Computed values

r²SCAN run on TaTiSi₂ (tantalum titanium silicide) (Cmmm), -2% biaxial strain in the (001) plane finished: DOS within ~0.2 eV of EF = 0.463 states/eV per atom
r2SCAN+rVV10 run on NiAs-type MoN finished: DOS within ~0.2 eV of EF = 0.803 states/eV per atom, average Fermi velocity = 3.642 10⁵ m/s
SCAN run on HfSi (hafnium silicide) (Cmmm) finished: DOS within ~0.2 eV of EF = 0.397 states/eV per atom
revPBE run on Ni-Ga-Bi compound Ni₂GaBi (Pmn2₁), -1.6% biaxial strain in the (001) plane finished: DOS within ~0.2 eV of EF = 0.592 states/eV per atom
LDA (VWN) run on TaPtSe₂Te₂ (P2/m) (remark: doubtful: the average over energy may be far from the value at the Fermi level itself, and can even change the other way) finished: DOS within ~0.2 eV of EF = 0.613 states/eV per atom
PBE run on TiNb₂CN₂ (I4mm), +2.25% shear strain between [001] and [100] finished: DOS within ~0.2 eV of EF = 0.413 states/eV per atom, strain energy = 2.260 meV per atom, tangential stress = 3.059 GPa
PBEsol run on Fe-Co-Ni compound FeCoNi (I4mm) finished: DOS within ~0.2 eV of EF = 1.133 states/eV per atom, average Fermi velocity = 2.624 10⁵ m/s, spin polarization P close to the Fermi level = -66.48 %, largest single-site spin moment (m_max) = 2.496 Bohr magnetons
LDA run on GaTiO₃ (gallium titanium oxide) (Pm3̄m) finished: DOS within ~0.2 eV of EF = 0.389 states/eV per atom
LDA run on alpha′-CoFe, +0.8% uniaxial strain along [001] finished: DOS within ~0.2 eV of EF = 0.940 states/eV per atom, average Fermi velocity = 3.080 10⁵ m/s, spin polarization P close to the Fermi level = -64.92 %, largest single-site spin moment (m_max) = 2.529 Bohr magnetons, strain energy = 0.195 meV per atom, uniaxial normal stress (compression negative) = 0.806 GPa; vs experiment: unstrained CoFe (Pm-3m): ordered moment 2.9 μB (for Fe)
r²SCAN run on Nb₄CN₃ (P3m1), -0.75% biaxial strain in the (0001) plane finished: DOS within ~0.2 eV of EF = 0.333 states/eV per atom, strain energy = 1.505 meV per atom, average in-plane stress (σxx + σyy)/2 (tensile > 0) = -2.333 GPa
PBEsol run on Hf₂NO (R3̄m) finished: DOS within ~0.2 eV of EF = 0.398 states/eV per atom, average Fermi velocity = 7.034 10⁵ m/s
PBE run on HfVO₄ (hafnium vanadium oxide) (Cmmm), +0.8% uniaxial strain along [100] finished: DOS within ~0.2 eV of EF = 0.547 states/eV per atom, spin polarization P close to the Fermi level = 100 %, largest single-site spin moment (m_max) = 1.047 Bohr magnetons, strain energy = 0.941 meV per atom, uniaxial normal stress (compression negative) = 2.450 GPa
PBEsol run on Hf₂GeSi₃ (C2) finished: DOS within ~0.2 eV of EF = 0.306 states/eV per atom
LDA run on MoAsI (R3m), -1% uniaxial strain along [1-100] finished: DOS within ~0.2 eV of EF = 0.243 states/eV per atom, average Fermi velocity = 3.551 10⁵ m/s, strain energy = 0.858 meV per atom, uniaxial normal stress (compression negative) = -1.457 GPa
PBEsol run on Ga2B2AsSb3 (Pm) finished: DOS within ~0.2 eV of EF = 0.145 states/eV per atom
r²SCAN run on FeNi (R-3m) finished: DOS within ~0.2 eV of EF = 0.817 states/eV per atom, average Fermi velocity = 3.827 10⁵ m/s, spin polarization P close to the Fermi level = -68.60 %, largest single-site spin moment (m_max) = 2.771 Bohr magnetons; vs experiment: Fe0.5Ni0.5 (alloy, Fm-3m): ordered moment 2.6 μB (for Fe, neutron diffraction and magnetometry)
PBEsol run on Pt-Fe compound Pt₃Fe (Cmmm) finished: DOS within ~0.2 eV of EF = 0.998 states/eV per atom, average Fermi velocity = 3.768 10⁵ m/s, spin polarization P close to the Fermi level = -34.12 %, largest single-site spin moment (m_max) = 3.090 Bohr magnetons; vs experiment: Pt3Fe (phase not stated): ordered moment 3.3 μB (for Fe)
PBE run on Sc₂YN₃ (scandium yttrium nitride) (P3̄m1) finished: DOS within ~0.2 eV of EF = 0.019 states/eV per atom
PBEsol run on TaW₂N₃ (tantalum tungsten nitride) (P6̄m2), +2% biaxial strain in the (0001) plane finished: DOS within ~0.2 eV of EF = 0.430 states/eV per atom
LAK run on NaGaSe₂ (sodium gallium selenide) (P6̄m2) finished: DOS within ~0.2 eV of EF = 0.533 states/eV per atom
r²SCAN run on LaFeGe (lanthanum iron germanide) (P6̄2m) finished: DOS within ~0.2 eV of EF = 0.315 states/eV per atom, spin polarization P close to the Fermi level = -35.58 %, largest single-site spin moment (m_max) = 3.080 Bohr magnetons
RPBE run on C54 TiSi₂, at 4 GPa finished: DOS within ~0.2 eV of EF = 0.358 states/eV per atom
PBEsol run on rock-salt HfN finished: DOS within ~0.2 eV of EF = 0.301 states/eV per atom, average Fermi velocity = 10.95 10⁵ m/s
r²SCAN run on HfNiSi4 (R-3m) finished: DOS within ~0.2 eV of EF = 0.314 states/eV per atom